With r²SCAN, we obtain for a free-standing 2D crystal of VS<sub>2</sub> (vanadium sulfide) an electron affinity of 5.67 eV.

Calculations on a free-standing 2D crystal of PdPtSe<sub>2</sub>S<sub>2</sub> (uniaxial strain of +0.5% parallel to the shortest primitive vector) with GGA-PBE (remark: doubtful) yield an electron affinity of 4.43 eV.

With HSE06@PBE, we obtain for a free-standing 2D crystal of GaSe (gallium selenide) (in the GaS lattice) an electron affinity of 3.29 eV.

Calculations on a sheet of GeSe (-3% biaxial strain in its plane) with DFT-LDA yield an electron affinity of 3.54 eV.

Calculations on a free-standing 2D crystal of HfSe<sub>2</sub> (hafnium selenide) (in the HfS<sub>2</sub> lattice) with GGA-PBE yield an electron affinity of 5.02 eV.

With optB88-vdW, we obtain for a free-standing 2D crystal of Ti<sub>2</sub>W<sub>2</sub>MoS<sub>10</sub> (titanium tungsten molybdenum sulfide) an electron affinity of 6.23 eV.

With GGA-PBEsol, we obtain for a free-standing 2D crystal of ordered Hf<sub>0.5</sub>Zr<sub>0.5</sub>NBr (ε<sub>yy</sub> = +6%, other strain components zero, y in-plane and ⊥ shortest lattice vector) an electron affinity of 4.60 eV.

With HSE06@PBE, we obtain for a free-standing 2D crystal of ordered In<sub>2</sub>S<sub>0.5</sub>SeTe<sub>1.5</sub> (in the Sb<sub>4</sub>SSe<sub>2</sub>Te<sub>3</sub> lattice) (remark: doubtful) an electron affinity of 3.77 eV.

Calculations on a free-standing 2D crystal of MoSSe (biaxial strain ε<sub>∥</sub> = +3%) with WC yield an electron affinity of 4.42 eV.

With HSE06@PBE, we obtain for a sheet of Ga4Te2SeS (+2% uniaxial strain along a shortest lattice vector) (remark: doubtful) an electron affinity of 3.87 eV.

Calculations on a free-standing 2D crystal of ScSbSe<sub>2</sub>Te (biaxial strain ε<sub>∥</sub> = +0.5%) with HSE (remark: doubtful) yield an electron affinity of 3.85 eV.

Calculations on a free-standing 2D crystal of In<sub>2</sub>NCl with HSE06@PBE yield an electron affinity of 4.39 eV.

Calculations on a sheet of In4TeSeS2 with WC (remark: doubtful) yield an electron affinity of 4.11 eV.

Calculations on a free-standing 2D crystal of GeSSe with MS2 (remark: doubtful) yield an electron affinity of 5.82 eV.

Calculations on a free-standing 2D crystal of WS<sub>2</sub> (tungsten sulfide) (biaxial strain ε<sub>∥</sub> = +1%) with HSE06@PBE yield an electron affinity of 3.74 eV.

With GGA-PBE, we obtain for a free-standing 2D crystal of SnMgO<sub>2</sub> (tin magnesium oxide) (uniaxial Δa/a<sub>0</sub> = +3% at fixed transverse dimensions, with a the shortest lattice vector) (remark: doubtful) an electron affinity of 1.41 eV.